Computed values

Q: What does PET-MAD-S 1.6 (machine-learned potential) give for KSrN (space group P4$_{2}$/mmc)?
A: The lowest optical phonon frequency at Γ (imaginary shown as negative) is -253.9 cm⁻¹.

Task: estimate the rev-vdW-DF2 result for D022 TaAl$_{3}$ (+2% axial strain along [110] at fixed cross-section).
Answer: density of states N(E) averaged over approximately E$_{F}$ ± 0.2 eV 0.159 states/eV per atom and Fermi-surface average of v$_{F}$ 3.380 10⁵ m/s

Task: estimate the GFN1-xTB (tight binding) result for Co$_{4}$GeSi$_{3}$ (space group R3) (+2.25% shear, axes [0001] and [11-20]).
Answer: energy relative to the unstrained structure 1.536 meV per atom and shear component of the stress tensor 1.883 GPa

Q: What does DFT-r2SCAN give for RbKAs$_{2}$F$_{12}$ (space group P-1)?
A: The volume is 14.4 A^3/atom.

Q: What does DFT-PBE give for TaNiAl$_{2}$ (space group Fm-3m)?
A: The ρ is 8.265 g/cm3, the avg. NN distance r$_{NN}$ is 2.676 Å, the lattice parameter along the a axis is 6.179 Å and the average Ta-site bond length (8 nearest neighbors) is 2.676 Å.

Task: estimate the DFT-r2SCAN result for BeCd$_{2}$S$_{2}$Se (space group P3m1).
Answer: electron band mass 0.18 m_e

Q: What does DFT-PBEsol give for Nb$_{3}$V$_{2}$N$_{5}$ (space group I4/mmm) ((001) biaxial strain, ε = -1.5%)?
A: The volume is 9.6 A^3/atom.

Task: estimate the MACE-MPA-0 (machine-learned potential) result for Fe$_{5}$Ni (space group P-6m2) (remark: not the ground state).
Answer: modulus of rigidity (Hill average) 41.05 GPa, VRH Young's modulus 98.03 GPa, second-order elastic constant C$_{11}$ 147.5 GPa, second-order elastic constant C$_{12}$ 71.20 GPa, second-order elastic constant C$_{13}$ -16.53 GPa and second-order elastic constant C$_{33}$ 129.8 GPa